Computed values

- AgCsCl<sub>3</sub> (I4/mmm), neutral silver vacancy defect (6-fold site), pure-element reservoirs, 40-atom supercell: DFT (LDA) (remark: doubtful: it includes the strain energy of another functional's geometry) defect formation energy 1.41 eV